Simulation summary

1. GeOsV6 in Pm-3: r²SCAN magnetization M 0.00 Bohr magnetons per atom
2. Be3Ni4Si3 in Pm: GGA-PBEsol magnetization M 0.00 Bohr magnetons per atom
3. AlBi2InSe6 in P3m1: optB86b-vdW magnetization M 0.00 Bohr magnetons per atom
4. Al3AsO6 in P-3: r2SCAN+D4 magnetization M 0.00 Bohr magnetons per atom
5. ScZrCN in P4/mmm: r²SCAN magnetization M 0.00 Bohr magnetons per atom
6. Pb3SnSe3I2 in R3m: r2SCAN+rVV10 magnetization M 0.00 Bohr magnetons per atom
7. Rh3Sb2Ta3Zn in Imm2: HSE magnetization M 0.00 Bohr magnetons per atom
8. AgGaSSe in Pmm2: HSE magnetization M 0.00 Bohr magnetons per atom
9. Al2KNaSe4 in C2: r2SCAN+rVV10 magnetization M 0.00 Bohr magnetons per atom
10. Bi2Hf3OsZr3 in P-62m: r²SCAN magnetization M 0.00 Bohr magnetons per atom
11. MgPtTe in F-43m: r2SCAN+rVV10 magnetization M 0.00 Bohr magnetons per atom
12. InO3Sn in P-31m: r²SCAN magnetization M 0.00 Bohr magnetons per atom
13. Al2PbS4 in I-4: r2SCAN+rVV10 magnetization M 0.00 Bohr magnetons per atom
14. SnCl4 in P-43m: rev-vdW-DF2 magnetization M 0.00 Bohr magnetons per atom
15. Ti2GeSi3 in Amm2: r²SCAN magnetization M 0.00 Bohr magnetons per atom
16. CdH2Y2 in I4/mmm: DFT-LDA magnetization M 0.00 Bohr magnetons per atom
17. Br3Si in R-3: optB86b-vdW magnetization M 0.00 Bohr magnetons per atom
18. AuSeTe in P2/c: r2SCAN+rVV10 magnetization M 0.00 Bohr magnetons per atom
19. CaSc2Se4 in P2/m: r2SCAN+rVV10 magnetization M 0.00 Bohr magnetons per atom
20. VIrSi in Pnma: r²SCAN magnetization M 0.00 Bohr magnetons per atom
21. Co2Si2Zr in I4/mmm: r²SCAN magnetization M 0.00 Bohr magnetons per atom
22. CaPd2Ge2 in I4/mmm: GGA-PBEsol magnetization M 0.00 Bohr magnetons per atom
23. F7Zn3 in Cmmm: r2SCAN+rVV10 magnetization M 0.00 Bohr magnetons per atom
24. YMoB2 in Pnma: r²SCAN magnetization M 0.00 Bohr magnetons per atom